Simulation summary

We ran transition-state theory on optB88-vdW//r²SCAN+rVV10 on the reaction HfCp(NMe2)3 → C11H22HfN3* + H* (by C-H scission; HfCp(NMe2)3 = (cyclopentadienyl)tris(dimethylamido)hafnium) at a full inhibitor layer of aniline (bound by aniline → C6H6N* + ½ H2; 2.0 per nm²) on bare W(110) (1.48 nm² cell, gas at 10 Pa) (remark: not checked against measurements; with estimated vibrations) and found that its log10 of the reverse rate constant in s⁻¹ (250 °C) is 6.1 and its log10 of the reaction probability per collision (250 °C) is -5.9.
We ran transition-state theory on optB88-vdW//r²SCAN+rVV10 on the reaction O-H* + Mo(PhEt)2 → O-Mo(PhEt)(PhEt·H)* (Mo(PhEt)2 = bis(ethylbenzene)molybdenum) on OH-terminated amorphous TiO2 (4.1 OH nm⁻²) (1.46 nm² supercell, gas pressure 10 Pa) (remark: r2SCAN+rVV10 missed its lab check on sticking probabilities; a lower path may exist; a spin crossing wasn't calculated; a structure isn't fully relaxed; its electronic state is in doubt; one patch of a glass that a learned potential made; the path was followed in a higher electronic state) and found that its log10 of the reverse rate constant in s⁻¹ (250 °C) is 3.4.
We ran transition-state theory on r²SCAN+rVV10 on the reaction O-H* + RuO4 → O-RuO3(OH)* on hydroxylated monoclinic ZrO2(-111) with 4.5 bridging OH nm⁻² (1.33 nm² supercell, gas pressure 10 Pa) (remark: this method missed its lab check on sticking probabilities; other bonds change too) and found that its log10 of the reverse rate constant in s⁻¹ (250 °C) is 6.0.
We ran transition-state theory on r²SCAN+rVV10 on the reaction MoO2Cl2 → MoO2Cl* + Cl* at a full inhibitor layer of aniline (bound by aniline → C6H6N* + H*; 4.5 per nm²) on bare C54-TiSi2(001) slab (1.57 nm² supercell, gas pressure 10 Pa) (remark: not checked against measurements; from a constrained structure, not a true saddle; other bonds change too; the slab has a lower form; the top may be a constrained point on the way into the layer; with estimated vibrations) and found that its log10 of the reverse rate constant in s⁻¹ (400 °C) is 3.1.
When the reaction O-H* + HfCp(OMe)3 → O-Hf(C5H5)(OMe)2* + MeOH (HfCp(OMe)3 = (cyclopentadienyl)trimethoxohafnium) on OH-terminated amorphous HfO2 (6.7 OH nm⁻²) (1.19 nm² supercell, gas pressure 10 Pa) is calculated with transition-state theory on ωB97M-V//r²SCAN+rVV10 (remark: r2SCAN+rVV10 missed its lab check on sticking probabilities; includes a surface proton's move; one patch of a glass that a learned potential made), the log10 of the reverse rate constant in s⁻¹ (250 °C) is 12.9.
When the reaction O-H* + MoO2Cl2 → O-MoO2Cl* + HCl on O-terminated TiN(111) with 1 ML O on the sites of the next N layer and H on 1/3 of the O atoms (0.93 nm² supercell, gas pressure 10 Pa) is calculated with transition-state theory on rev-vdW-DF2//r²SCAN+rVV10 (remark: this method missed its lab check on sticking probabilities; the path was followed in a higher electronic state), the log10 of the reverse rate constant in s⁻¹ (250 °C) is 7.1 and the log10 of the reaction probability per collision (250 °C) is -2.8.
When the reaction MoCl5 → MoCl4* + Cl* at a full inhibitor layer of hexafluoroacetylacetone (enol) (bound by Hhfac + OH* → C5HO2F6* + H2O; 2.7 per nm²) on amorphous Al2O3 with 7.2 OH per nm² (1.11 nm² cell, gas at 10 Pa) is calculated with transition-state theory on r²SCAN+rVV10 (remark: not checked against measurements; a product has no bond to the surface, and might desorb; a surface atom is drawn up, over an unknown barrier; an unconfirmed saddle; one patch of a glass that a learned potential made; other bonds change too; the slab has a lower form; with estimated vibrations), the log10 of the reverse rate constant in s⁻¹ (400 °C) is -0.3.
When the reaction C4H11N* → C4H8 + H2N* + H* at a full inhibitor layer of butylamine (bound by BuNH2 → C4H11N*; 1.7 per nm²) on a-Si3N4 slab terminated by NH2 (4.3 nm⁻²) and NH (4.3 nm⁻²) (1.16 nm² of surface per supercell) is calculated with transition-state theory on rev-vdW-DF2//r²SCAN+rVV10 (remark: r2SCAN+rVV10 missed its lab check on layers' densities and losses; its edge-sharing tetrahedra may be unusually reactive; one patch of a glass that a learned potential made; other bonds change too; the slab has a lower form), the log10 of the reverse rate constant in s⁻¹ (250 °C) is -6.0, the Arrhenius activation energy of desorption of the gaseous product (250 °C) is 0.33 eV and the log10 of the rate constant of desorption of the gaseous product in s⁻¹ (250 °C) is 12.9.
We ran transition-state theory on r²SCAN+rVV10 on the reaction [CH3S]* + Mo(CO)6 → [CH3S]Mo(CO)5* + CO at a full inhibitor layer of methanethiol (bound by MeSH → CH3S* + ½ H2; 7.8 per nm²) on clean Mo(110) (1.54 nm² supercell, gas pressure 10 Pa) (remark: not checked against measurements; a product has no bond to the surface, and might desorb; from a constrained structure, not a true saddle; with estimated vibrations) and found that its log10 of the reverse rate constant in s⁻¹ (250 °C) is 3.9.
When the reaction Ta(NMe2)5 → C10H29N5Ta* + H* (by C-H scission; Ta(NMe2)5 = pentakis(dimethylamido)tantalum) at a full inhibitor layer of bis(dimethylamino)dimethylsilane (bound by SiMe2(NMe2)2 → SiC6H17N2* + ½ H2; 1.9 per nm²) on bare Ru(0001) (1.57 nm² cell, gas at 10 Pa) is calculated with transition-state theory on optB88-vdW//r²SCAN+rVV10 (remark: not checked against measurements; a product has no bond to the surface, and might desorb; an unconfirmed saddle; the inhibitors move aside, over an unknown barrier; with estimated vibrations), the log10 of the reverse rate constant in s⁻¹ (250 °C) is 7.0.
We ran transition-state theory on optB88-vdW//r²SCAN+rVV10 on the reaction [C4H9N]H* + RuO4 → [C4H9N]ORuO2(OH)* at a full inhibitor layer of butylamine (bound by BuNH2 → C4H10N* + ½ H2; 6.1 per nm²) on clean Cu(111) (1.48 nm² supercell, gas pressure 10 Pa) (remark: not checked against measurements; an unconfirmed saddle; with estimated vibrations) and found that its log10 of the reverse rate constant in s⁻¹ (250 °C) is -0.7 and its log10 of the reaction probability per collision (250 °C) is -8.1.
When the reaction O-H* + MoOCl4 → O-MoOCl3* + HCl on amorphous Ta2O5 with 4.7 OH per nm² (1.27 nm² cell, gas at 10 Pa) is calculated with transition-state theory on HSE06-D3(BJ)//r²SCAN+rVV10 (remark: r2SCAN+rVV10 missed its lab check on sticking probabilities; a lower path may exist; a proton moves first, over the path's highest saddle; one patch of a glass that a learned potential made; other bonds change too; the slab has a lower form), the log10 of the reverse rate constant in s⁻¹ (250 °C) is 5.9 and the log10 of the reaction probability per collision (250 °C) is 0.0.
We ran transition-state theory on rev-vdW-DF2//r²SCAN+rVV10 on the reaction O-H* + MoCl5 → O-MoCl4* + HCl on α-cristobalite SiO2(101) with 4.9 single silanols per nm² (1.63 nm² cell, gas at 10 Pa) (remark: this method missed its lab check on sticking probabilities; a higher saddle may lie on the way) and found that its log10 of the reverse rate constant in s⁻¹ (250 °C) is 12.6 and its log10 of the reaction probability per collision (250 °C) is 0.0.
When the reaction O-H* + MoCp2H2 → O-MoH2(C5H5)* + CpH (with that O pulled off the surface; MoCp2H2 = bis(cyclopentadienyl)dihydridomolybdenum) on model native oxide of Cu: Cu2O(100), bridging OH coverage 5.6 per nm² (1.43 nm² supercell, gas pressure 10 Pa) is calculated with transition-state theory on rev-vdW-DF2//r²SCAN+rVV10 (remark: this method missed its lab check on sticking probabilities; other bonds change too; with estimated vibrations), the log10 of the reverse rate constant in s⁻¹ (250 °C) is 4.7.
We ran transition-state theory on optB88-vdW//r²SCAN+rVV10 on the reaction RuO4 → RuO4 (which only trades O with the surface, and is left with no bond to it) on a-WO3 with 4.1 OH/nm² (W native oxide model) (1.46 nm² supercell, gas pressure 10 Pa) (remark: r2SCAN+rVV10 missed its lab check on sticking probabilities; a product has no bond to the surface, and might desorb; one patch of a glass that a learned potential made; the saddle covers only part of the step; the saddle may be that of another motion) and found that its log10 of the reverse rate constant in s⁻¹ (250 °C) is 1.7.